DFT results

When Pb replacing Bi (site 1 of 2) in trigonal GeBi₂Sb₂Te₇ (P3m1) (1 in 6) is calculated with rev-vdW-DF2, the substitution energy is 0.11 eV. When a monoclinic tantalum niobium oxide TaNbO₅(010) slab (P2₁/m) (5.7 Å film) is calculated with HSE06@PBE, the ionisation energy is 7.34 eV. When monoclinic palladium platinum nickel silicide Pd₃Pt₂NiSi₃ (Pm) is calculated with MACE-MPA-0 (machine-learned potential), the atomic volume is 14.0 A^3/atom. We ran PBE on a fluorite-type SrCl₂(111) slab (Fm-3m) (4.0 Å film) and found that its specific surface energy is 0.21 J/m^2. We ran PBE on Sn4CuAu3 (P-3m1) and found that its atomic volume is 22.6 A^3/atom. We ran PBEsol on neutral Ga on the P site (next to 1 Al and 3 Ga) in rhombohedral ordered Ga₀.₅Al₀.₅P (R3m) (28-atom cell) (remark: doubtful: the moment doesn't fit the electron count, so bands are partly filled on this k-mesh) and found that its cell spin magnetic moment is 1.754 μB and its largest atomic spin magnetic moment is 0.268 μB. We ran PBEsol on a neutral Cr vacancy defect in a sheet of GeCrTe₃ (30-atom cell) and found that its thickness t measured between outermost atomic centres is 3.630 Å, its avg. 1NN radial relaxation around the defect (+ outward, − inward) is 0.145 Å and its maximum host-atom displacement Δr_max is 0.154 Å. When a neutral Si vacancy defect in orthorhombic Si₂N₂O (Cmc2₁) (30-atom cell) is calculated with HSE06@PBE, the calculated max. energy gap near E_F is 4.089 eV, the calculated highest occupied to lowest unoccupied eigenvalue gap is 1.261 eV, the cell spin magnetic moment is 4 μB and the largest atomic spin magnetic moment is 0.365 μB.